Calculated properties

Ge-I, gallium-sulfur pair (Ga_Ge–S_Ge), at the measured lattice, charge 0, spin 1/2, about C3v symmetry, nucleus: Ge with 4 Ge at 2.45 to 2.46 Å, 9.78 Å from the atom with the most spin, mean of 3 alike
functional: HSE06
remark: the cell is far too small for this state; sensitive to the k-mesh; rough, as it's sensitive to the k-mesh; the isotropic part lacks core polarization
⁷³Ge Fermi contact hyperfine interaction: -6.58 MHz
uniaxial part (A∥ − A_iso)/2 of the Ge-73 hyperfine tensor: -0.10 MHz

α-quartz GeO2 (space group No. 152), aluminum-phosphorus pair (Al_Ge–P_Ge), charge +1, spin 1/2, about C1 symmetry, nucleus: Ge with 4 O at 1.72 to 1.75 Å, 3.48 Å from the atom with the most spin
functional: DD-PBE0 on HSE06 geometries
remark: HSE06, which gave the structure, may spread the hole too far; the isotropic part lacks core polarization
⁷³Ge Fermi contact hyperfine interaction: 0.89 MHz
uniaxial part (A∥ − A_iso)/2 of the Ge-73 hyperfine tensor: -0.06 MHz

zinc blende Si0.5Ge0.5 (space group No. 216), phosphorus-antimony pair (P_Ge–Sb_Si), an ordered alloy, charge +1, spin 1/2, about C3v symmetry, nucleus: Ge with 4 Si at 2.39 to 2.40 Å, 8.19 Å from the atom with the most spin, mean of 3 alike
functional: HSE06
remark: the isotropic part lacks core polarization
⁷³Ge Fermi contact hyperfine interaction: -12.0 MHz
uniaxial part (A∥ − A_iso)/2 of the Ge-73 hyperfine tensor: -0.56 MHz